Computed values

r2SCAN+rVV10 predicts that MnFe6Co (space group P4/mmm) (P4/mmm order with 100% unlike pairs) (remark: doubtful) has a ΔE relative to the P4/mmm ordered structure (0% unlike pairs) of 4.934 meV/atom.